VTe3 [P21/m], sheet, 2 layers
functional: vdW-DF-C09
net spin moment: 0.13 Bohr magnetons per atom

Cs4CrSe3S [Cm]
functional: PBEsol
net spin moment: 0.22 Bohr magnetons per atom

Ti5V7 [P-3m1], Ta replacing Ti (next to 6 V), 1 of 15 replaced
functional: HSE06
remark: doubtful: the cells may differ in a second way, such as a distortion that only some of them made, so their differences needn't come from the stated change
substitution energy: -0.47 eV

KCuTe (11-20) [P6_3/mmc], 4.4 Å thin film
functional: r2SCAN
calculated minimum direct energy gap: 2.320 eV

MnFe3PtPd [Pmm2]
functional: HSE06
net spin moment: 2.37 Bohr magnetons per atom

Sr2ZnO2I2, Cl substituting for O in a sheet, 1 in 8
functional: HSE06
remark: doubtful: the k-mesh, or the interpolation on it, may be too coarse
work function: 2.65 eV

ZrBrCl [R3m], sheet, 1-layer-thick film
functional: rVV10
remark: doubtful
VBM depth below vacuum: 4.25 eV

Ti3Sn6S6P2Se10 [Cm], middle pair
functional: MS0
mean density of states in a window of roughly ±0.4 eV centred on EF: 0.351 states/eV per atom

LiAl5S4Se4 [P-42m]
functional: SCAN+rVV10
remark: doubtful: it includes the strain energy of another functional's geometry
E_f: -1.19 eV atom⁻¹

Pd9CuBi2 [P4/mmm], In replacing Pd (site 4 of 4), 1 of 18 replaced
functional: TM
mean density of states in a window of roughly ±0.4 eV centred on EF: 0.429 states/eV per atom

RbO8 [P4/mmm], neutral Li interstitial defect, 36-atom supercell
functional: r2SCAN+D3(BJ)
largest displacement magnitude among host-lattice atoms: 0.483 Å

FePt4Pd [P4/mmm], (110) surface, 7.7 Å film
functional: PBEsol
net spin moment: 0.67 Bohr magnetons per atom